crystal, case, theory, remark, distance from Mo to B (the nearest B) [Å], stretching force constant between Mo and B (the nearest B) [eV/Å²], distance from Mo to B (the 2nd to 3rd nearest B) [Å], stretching force constant between Mo and B (the 2nd to 3rd nearest B) [eV/Å²], distance from Mo to B (the 4th nearest B) [Å], stretching force constant between Mo and B (the 4th nearest B) [eV/Å²]
c-boron nitride, "Mo at an interstitial site (Mo_i), electrically neutral", hybrid DFT (HSE06), "from a small supercell, whose images affect the defect strongly", 1.87, 28.8, 1.90, 23.1, 1.93, 19.0